Simulation summary

When the vapor-phase conversion of Mo(CO)₅ into MoHBr(CO)₅ via HBr oxidative addition is calculated with PW6B95-D3(BJ)//ωB97X-D3(BJ) (remark: the same calculation in ωB97M-V missed its lab check on transition metals' reaction enthalpies; the path may end in a higher isomer of the product), the reaction enthalpy ΔH$_{r}$ (298 K) is -80.6 kJ mol⁻¹.

We ran r2SCAN+rVV10 on the reaction 1/2 N2(g) → N(surface) on initially unpassivated aluminum (100) surface with nitrogen adsorbed to an areal density of 18.9 atoms/nm² (lateral cell area of 1.27 nm²) (remark: this method missed its lab check; a rebuilt layer, which a real surface needn't reach) and found that its ΔE$_{r}$ averaged over coverage from 0 to this value is -2.44 eV and its average reaction energy from 12.6 per nm² to this coverage is -2.72 eV.

When vacancy-mediated cadmium diffusion in hafnium carbide HfC (Fm$\bar{3}$m) (Hf-site species + V_Hf pair, chemical-potential range cut off by elemental precipitation or spontaneous vacancies, stability against other compounds not imposed) is calculated with RPBE on r2SCAN geometries (remark: the same calculation in r2SCAN missed its lab check; a lower resting form isn't counted; a lower path may be missing; diffusion in real samples may be far faster), the activation energy of diffusion with equilibrium vacancies, Hf-rich is 9.02 eV and the activation energy of diffusion with equilibrium vacancies, C-rich is 7.90 eV.

We ran r²SCAN on an O atom (neighbours Ga at 1.88 Å (which has 5 O), Ga at 1.92 Å (3 O), In at 2.08 Å (5 O); 3.23 Å from the defect) at an O vacancy with one H 3.2 Å away (charge -1; as H on metal; the missing O was bonded to 1 In and 2 Ga; the metals nearest to the vacant site are In at 1.7 Å, Ga at 1.7 Å, Ga at 2.2 Å, Ga at 2.6 Å and Ga at 3.5 Å) in amorphous In-Ga oxide (In:Ga = 1:1) (remark: not checked against measurements; a learned potential made the glass; metals trap two of the electrons, and in HSE06 such forms are almost never as stable as charge +1; includes a lasting rearrangement of the glass; without the cell's charged background, about 0.2 eV higher per unit of positive charge; with the core hole its sign may differ) and found that its initial-state oxygen 1s core-electron binding energy minus its mean value in the film without defects is -0.51 eV and its initial-state ΔBE(O 1s) vs. the same atom without the defect is -0.65 eV.

When an extra Al atom in hydrogenated amorphous silicon nitride (SiN:H) with 20% H (charge 0, mean over cells' lowest sites) is calculated with r²SCAN (remark: not checked against measurements; the glass is a bond-switching model; an electronic state is unsure; the guest binds to a flaw of the glass in some cells), the formation energy in the Al-rich limit (bulk Al reference) is 0.04 eV.

We ran PBEsol on r2SCAN geometries on Ca migration by the vacancy mechanism in NiAl (Pm-3m) (starting from Ca on Ni's site and a vacancy of Ni, whose lowest pair has Ca moved to Al's site) (remark: the same calculation in r2SCAN missed its lab check; may not be converged with the cell's size; an upper bound) and found that its Q at fixed vacancy concentration is 2.53 eV.

We ran r²SCAN on an O atom (bonded to 2 In, 1 Ga and 1 Zn; 2.72 Å from the defect) at interstitial H (charge +1; as a hydroxyl; nearest metals Zn at 2.3 Å, In at 2.6 Å, In at 2.6 Å, In at 2.6 Å and In at 3.0 Å) in amorphous InGaZnO_x (In/Ga/Zn molar ratio 3/1/1) (remark: not checked against measurements; a learned potential made the glass; the structure isn't a minimum in HSE06; includes a lasting rearrangement of the glass; without the cell's charged background, about 0.2 eV higher per unit of positive charge; with the core hole its sign may differ) and found that its initial-state oxygen 1s core-electron binding energy minus its mean value in the film without defects is 0.35 eV and its initial-state ΔBE(O 1s) vs. the same atom without the defect is 0.14 eV.

We ran HSE06 on a complex of boron on the silicon site and carbon on the silicon site in beta-Si$_{3}$N$_{4}$ (P6$_{3}$/m) (N↑ − N↓ equivalent to 2 μB at q = +1 and 1 μB at q = 0, higher-lying local minimum at q = +1) (remark: such barriers missed their lab check, and real ones can be far lower) and found that its classical h⁺ capture barrier (CCD curve crossing, q$_{initial}$ = 0) is 0.07 eV.

When the aqueous equilibrium [Fe(C6H4O2)2(H2O)2]⁻ + C6H4O2²⁻ ⇌ [Fe(C6H4O2)3]³⁻ + 2 H2O (ligand, in any protonation state: catecholate) is calculated with LC-ωPBE-D3(BJ)/SMD//B3LYP-D4 with no outer waters (remark: the same calculation in ωB97M-V/SMD missed its lab check; the method's mean absolute error on like measurements is 10.4 log units), the decadic logarithm of the complexation constant at 25 °C is 20.1.

We ran HSE06 on r2SCAN geometries on a Zn atom (bonded to 4 O; 2.74 Å from the defect) at interstitial H (charge +1; as a hydroxyl; nearest metals Zn at 2.2 Å, Zn at 2.3 Å, Zn at 2.5 Å, Zn at 2.7 Å and Zn at 2.7 Å) in non-crystalline In-Zn oxide of metal composition In:Zn = 1:3 (remark: such values missed their lab check; a learned potential made the glass) and found that its nuclear quadrupole coupling constant C_Q of ⁶⁷Zn is 22.6 MHz.

When a wurtzite Zn$_{0.67}$Mg$_{0.33}$O(0001) film sandwiched between two Pd(111) electrodes under short-circuit boundary conditions (8-cation-plane alloy film, zigzag-chain minority-cation order, Pd (fcc) strained to match, abrupt contacts, single-domain state, planes indexed from the contact P points away from) is calculated with r2SCAN+rVV10 (remark: not checked against measurements), the N(E$_{F}$) in cation plane 1 is 0.041 per eV per cation, the N(E$_{F}$) in cation plane 2 is 0.0033 per eV per cation, the N(E$_{F}$) in cation plane 3 is 0.00033 per eV per cation, the N(E$_{F}$) in cation plane 4 is 5.7e-05 per eV per cation, the N(E$_{F}$) in cation plane 5 is 0.00015 per eV per cation and the N(E$_{F}$) in cation plane 6 is 0.0011 per eV per cation.

We ran DD-PBE0 on HSE06 geometries on Mg on Ga's site next to Zn on Ga's site in beta-Ga2O3 (C2/m) (charge 0, spin 1, on the Ga site with 4 O at a mean 1.84 Å and the Ga site with 6 O at a mean 2.00 Å, about C1 symmetry, nucleus: Mg with 6 O at 2.01 to 2.13 Å, part of the defect, 2.07 Å from the atom with the most spin) (remark: the ground state is unsure) and found that its magnesium-25 quadrupole coupling constant eQV_zz/h is -4.44 MHz and its integrated spin magnetization in the atom's Voronoi volume is -0.004 electrons.

When gaseous WCl5(OH2) (name: aquapentachlorotungsten) is calculated with G0W0@ωB97X-D3(BJ)//ωB97X-D3(BJ) (remark: not checked against measurements), the binding energy of occupied level 1, counted from the highest, with levels of like energy grouped is 8.5 eV, the binding energy of occupied level 2, counted from the highest, with levels of like energy grouped is 10.8 eV, the binding energy of occupied level 3, counted from the highest, with levels of like energy grouped is 11.1 eV, the binding energy of occupied level 4, counted from the highest, with levels of like energy grouped is 11.4 eV, the binding energy of occupied level 5, counted from the highest, with levels of like energy grouped is 11.6 eV and the binding energy of occupied level 6, counted from the highest, with levels of like energy grouped is 12.2 eV.

We ran rev-vdW-DF2//r2SCAN+rVV10 on the reaction O-H* + O-Al(OMe)2* → (O)2Al(OMe)* + MeOH (later ligand exchange; following O-H* + Al(OMe)3 → O-Al(OMe)2* + MeOH; the grafted Al is bonded to one O and two OH of the surface) on hydroxylated α-phase Al$_{2}$O$_{3}$(0001) at 15.3 bridging OH per nm² (periodic cell with a 1.37 nm² cross section) (remark: r2SCAN+rVV10 missed its lab check on barriers) and found that its energy barrier is 0.34 eV, its reverse barrier height measured from the adsorbed product state is 0.47 eV and its effective barrier with desorption included (largest climb from any state to a later one along the reaction path) is 0.70 eV.

When a complex of germanium on the aluminum site and a nitrogen-site vacancy in 2H-AlN (charge -3, spin 1/2, about Cs symmetry, nucleus: N with 4 Al at 1.88 to 1.92 Å, 3.76 Å from the atom with the most spin, mean of 2 alike) is calculated with DD-PBE0 on HSE06 geometries, the ¹⁴N isotropic hyperfine coupling constant is 11.2 MHz, the axial part b of the ¹⁴N hyperfine interaction (A∥ = a$_{iso}$ + 2b) is 1.64 MHz, the C$_{Q}$(¹⁴N) is 0.12 MHz and the integrated spin magnetization in the atom's Voronoi volume is 0.036 electrons.

We ran HSE06 on iron on the lanthanum site in hexagonal La$_{2}$O$_{3}$ (charge +1, spin 3, about Cs symmetry, nucleus: O with 1 Fe at 1.91 Å and 3 La at 2.50 to 2.62 Å, 1.91 Å from the atom with the most spin) and found that its Fermi contact hyperfine coupling a$_{iso}$ of ¹⁷O is -7.82 MHz, its anisotropic ¹⁷O hyperfine coupling constant b (A∥ = a + 2b) is -0.98 MHz, its electric quadrupole interaction constant eQV_zz/h of O-17 is -1.67 MHz, its η$_{EFG}$ is 0.51, its integrated spin magnetization in the atom's Voronoi volume is 0.183 electrons and its integrated s spin density inside the atomic PAW sphere is 0.006 electrons.

We ran harmonic transition-state theory on rev-vdW-DF2 on cyclo[CH$_{2}$CH$_{2}$CHCHCH$_{2}$CHCHCH]* + O* → cyclo[CCH$_{2}$CH$_{2}$CHCHCHCH$_{2}$CH]* + OH* on Ir(100) (remark: this method missed its lab check on barriers) and found that its log10(k$_{f}$/s⁻¹) at 200 °C, per site at unit coverages is 7.1, its log10(k$_{f}$/s⁻¹) at 300 °C, per site at unit coverages is 8.1, its log10(k$_{f}$/s⁻¹) at 400 °C, per site at unit coverages is 8.8 and its base-10 logarithm of the per-site reverse rate constant in s⁻¹ at 300 °C and unit coverages is 6.5.

When the reaction MoH2Cp2(g) + 16 N2H4(g) → Mo(s) + 10 HCN(g) + 22 NH3(g) is calculated with ωB97M(2) with measured sublimation enthalpies (remark: the same calculation in ωB97M-V missed its lab check), the reaction enthalpy at 298 K is -15.01 eV.

We ran r²SCAN on the calcium oxide CaO (Fm$\bar{3}$m) (tensile axis ∥ [110], all other σ$_{ij}$ = 0) and found that its elastic modulus E in the small-strain limit is 197 GPa.

When the reaction CH3CH* → CH3C* + H* on Rh(100) is calculated with r2SCAN+rVV10//rev-vdW-DF2 (remark: the same calculation in rev-vdW-DF2 missed its lab check), the forward barrier E$_{a}$,fwd, referenced to the adsorbed reactant is 0.03 eV.

We ran a mean-field microkinetic model on r2SCAN+rVV10//rev-vdW-DF2 (worse than guessing on published processes) on thermal-mode ALD W on W(110) (precursor: WO$_{2}$Cl$_{2}$, co-reactant: CH$_{3}$CH$_{2}$OH) (doses: 10 Pa for 2 s then 100 Pa for 10 s, with 5 s purges) (remark: this model missed its lab check; saturation is unsure, as dense layers rebuild the surface; no growth of W; that may be false, as this functional puts deposition too far uphill) and found that its net areal density of W atoms added per cycle at 100 °C is 0.00 atoms/nm², its net areal density of W atoms added per cycle at 200 °C is 0.00 atoms/nm², its net areal density of W atoms added per cycle at 300 °C is 0.00 atoms/nm² and its net areal density of W atoms added per cycle at 400 °C is 0.00 atoms/nm².

We ran r²SCAN on a complex of carbon on the arsenic site and an arsenic-site vacancy in cubic AlAs (charge +2, Cs symmetry, local vibrational mode: the 3rd highest of 8, mainly a stretch of Al-C) (remark: the structure may be metastable in r2SCAN) and found that its mode frequency (harmonic) is 574 cm-1, its ω$_{harm}$ (64-site cell, 1 k-point) is 567 cm-1 and its harmonic frequency with ¹³C substituted for ¹²C at the defect C atom is 556 cm-1.

We ran rev-vdW-DF2 on the band of the scissor of SiH2 bonded to C and Ge (one mode per cell) at the reacting site after the step SiH3CH3(g) → SiH2CH3* + H* (at the two atoms of one dimer (bare Ge and bare Ge)) on clean 2×1-reconstructed Ge(001) surface (lateral cell size 2.6 nm²) (remark: the product may have lower forms) and found that its harmonic normal-mode frequency is 901 cm-1.

When the band of the O-H stretch of hydrogen-bonded OH bonded to Si (the higher in wavenumber of 2 such; one mode per cell) at the reacting site after the step O-H* + SiMe3(OMe) → O-SiMe2(OMe)* + CH4 on OH-terminated α-cristobalite SiO$_{2}$(101) with 4.9 single Si-OH groups per nm² (lateral cell size 1.6 nm²) is calculated with r2SCAN+rVV10 (remark: such values missed their lab check in r2SCAN+rVV10; the product may have lower forms; rough for a hydrogen-bonded group), the fundamental frequency in the Morse oscillator model is 3330 cm-1.

We ran r2SCAN + T-matrix and Boltzmann transport on Be on In's site in bixbyite In2O3 (Ia-3) (C2-symmetric In site, charge +3, Be relaxed off the site, no free-carrier scattering) (remark: this method missed its lab check on dopants that give free carriers; the defect's scattering is probably a little low) and found that its defect density threshold for 10% suppression of κ$_{ph}$ at room temperature is 2.8e+19 per cm³ and its defect density threshold for 50% suppression of κ$_{ph}$ at room temperature is 4.8e+20 per cm³.

We ran B3LYP-D4/C-PCM with no outer waters on [Zr(C$_{3}$H$_{2}$O$_{4}$)$_{2}$(OH)(H$_{2}$O)$_{2}$]⁻(aq) (pentagonal bipyramidal, singlet, ligand bound by 4 carboxyl O; ligand, in any protonation state: malonate) and found that its shortest Zr–ligand bond distance among the carboxyl O donors is 2.128 Å, its largest distance from Zr to a coordinated carboxyl O atom is 2.182 Å, its Zr–OH bond length is 1.977 Å and its distance between zirconium and the coordinated water oxygen is 2.320 Å.

When a complex of oxygen on the carbon site and a silicon-site vacancy in 3C-SiC (F$\bar{4}$3m) (lowest-energy configuration for each charge state) is calculated with r²SCAN (remark: the spin is unsure; not checked against measurements), the lowest principal elastic dipole moment at charge 0 (positive sign: defect expands the lattice) is -4.8 eV, the intermediate eigenvalue of the elastic dipole tensor in charge state 0 (positive for lattice expansion) is -4.8 eV and the maximum eigenvalue of the elastic dipole tensor P$_{ij}$ for q = 0 (positive = expansive) is 5.1 eV.

When the reaction HfH(cyclo[CCHCHCHCH])(NH)* → Hf(cyclo[CCHCHCHCH])(NH)* + H* on Hf/N-terminated HfN(100) is calculated with r2SCAN+rVV10//rev-vdW-DF2 (remark: this method puts whole depositions too far uphill), the reaction energy with each species adsorbed separately is 0.86 eV.

When the gas-phase protolysis Ta(CH3O)5 + HI → Ta(CH3O)4I + CH3OH is calculated with ωB97X-D3(BJ), the newly formed Ta–I bond distance in product 1 is 2.73 Å, the BO_Mayer(Ta–I) of the new bond in product 1 is 0.91, the q$_{Hirshfeld}$(Ta) in product 1 is 0.77 e, the r(H–O) for the bond formed in the second product is 0.96 Å and the BO_Mayer(H–O) of the new bond in product 2 is 0.98.

When a Ti atom (bonded to 4 N, and to N of the surface) of intact adsorbed Ti(NMe2)4 on bare GaN(10-10) (coverage 1.01 per nm²) is calculated with r2SCAN on r2SCAN+rVV10 geometries (remark: partly dissociated, with a bond stretched by over 18%), the Bader atomic charge q(Ti) in the electronic ground state is 2.07 e.

We ran r2SCAN+rVV10//rev-vdW-DF2 on MoCl$_{4}$ on Si-terminated tetragonal MoSi$_{2}$(112) with 5.6 preadsorbed I atoms per nm² (simulation cell of 1.24 nm² in the surface plane) (remark: the same calculation in rev-vdW-DF2 missed its lab check on clean surfaces; the surface itself rearranges; the layer rearranges into a higher form than its reference, and a lower one may exist; it may split as it lands; the search may have missed a lower arrangement of the layer) and found that its coverage-induced change in adsorption energy from the clean surface (positive if weaker) is 2.08 eV.

When rs-CaO (16-f.u. supercell, 4 Ca replaced with Ba) (single quasirandom supercell, lattice fixed at its zero-stress parameters, P1 symmetry, a ≤ b ≤ c in pseudocubic notation, single-domain state at 0 K) is calculated with LDA (remark: not checked against measurements), the a-axis relative permittivity between −1 and +1 MV/cm is 23.7, the induced polarization along the a axis at 1 MV/cm for the stiffer field polarity is 2.00 μC cm⁻², the a-axis stored energy density U at 1 MV/cm for the stiffer polarity is 0.99 J/cm³, the induced dipole moment per unit volume along a at 1 MV/cm (softer bias polarity) is 2.03 μC cm⁻² and the energy-storage density W at E = 1 MV/cm (E ∥ a, softer sense) is 1.01 J/cm³.